Calculated properties

According to rev-vdW-DF2, Ru(C6H6)(chd) adsorbed on Ru(10-15) precovered with 11.8 H per nm² (1.69 nm² cell, chd: 1,3-cyclohexadiene) (remark: this method missed its lab check on clean surfaces; an adsorbed state may be short-lived) has an adsorption energy relative to that on the clean surface (positive = destabilized) of 1.44 eV.

At the optB88-vdW//rev-vdW-DF2 level, MoCl5 adsorbed on Mo(110) precovered with 3.6 C2H5 per nm² (1.12 nm² cell) (remark: the same calculation in rev-vdW-DF2 missed its lab check on clean surfaces; the layer rearranges into a higher form than its reference, and a lower one may exist; it may split as it lands; an adsorbed state may be short-lived) shows an adsorption energy relative to that on the clean surface (positive = destabilized) of 0.30 eV.